| Compound | Case | Functional | Remark | Result |
|---|---|---|---|---|
| (101) surface of α-cristobalite SiO$_{2}$ with 4.9 Q³ silanols/nm² | band of the O-H stretch of hydrogen-bonded OH bonded to Si (one mode per cell) at the reacting site after the step O-HfI3* + NH3 → O-HfI2(NH2)* + HI (earlier: HfI4 binds at O-H and loses I as HI), cell covering 1.6 square nanometres | GGA-PBEsol | another conformer than in r2SCAN+rVV10; the product may have lower forms | average interatomic distance in the bonds that stretch 1.022 angstrom |
| hydroxylated ($\bar{1}$11) surface of monoclinic HfO$_{2}$ with 2.3 terminal OH/nm² and 2.3 bridging OH/nm² | band of the O-H stretch of OH bonded to Hf (one mode per cell) at the reacting site before the step OH* + MeSO3H → O3SMe* + H2O, cell covering 1.3 square nanometres | rev-vdW-DF2 | - | average interatomic distance in the bonds that stretch 0.972 angstrom |
| bare Si(001)-2×1 | band of the symmetric Si-Cl stretch of Cl bonded to Si (mixed with the motion of the slab's own bonds; Ge-Si stretch of Si bonded to three Cl and Ge; the lower in wavenumber of 2 such; one mode per cell) at the reacting site after the step SiHCl3(g) → SiCl3* + H* (at the two atoms of one dimer (bare Si and bare Ge)), cell covering 2.4 square nanometres | rev-vdW-DF2 | the product may have lower forms | average interatomic distance in the bonds that stretch 2.067 angstrom |
| β-Si$_{3}$N$_{4}$(0001) with 6.0 NH$_{2}$/nm² and 6.0 NH/nm² | band of the C-H stretch of CH bonded to two C and Ru (4 modes per cell) at the reacting site after the step N-H* + Ru(EtCp)(dmpd) → N-Ru(EtCp)* + Hdmpd (dmpd = 2,4-dimethylpentadienyl), cell covering 1.5 square nanometres | r2SCAN+rVV10 | the product may have lower forms | average interatomic distance in the bonds that stretch 1.082 angstrom; Cartesian IFC between the bonded atoms in the bond direction 33.3 eV/Å² |
| clean (0001) surface of ruthenium | band of the Si-H stretch of SiH bonded to three Ru (one mode per cell) at the reacting site before the step Cl* + SiH3* → SiH3Cl (earlier: SiH3Cl dissociates at its bond to Cl), cell covering 1.0 square nanometres | r2SCAN+rVV10 | - | average interatomic distance in the bonds that stretch 1.483 angstrom; Cartesian IFC between the bonded atoms in the bond direction 17.0 eV/Å² |